First-principles data

HSE run on CoZnSi (cobalt zinc silicide) (space group P21/m, No. 11) finished: lowest optical phonon frequency at Γ (imaginary shown as negative) = 114.6 1/cm